Benchmark for BiOsSe (P21/c)

### Density
| source | value | notes |
|---|---|---|
| r2SCAN | 12.37 g/cm³ | calculated |
| r2SCAN+rVV10 | 12.52 g/cm³ | calculated |
| expt. | 12.54 g/cm³ | arsenopyrite type, 298 K, X-ray density |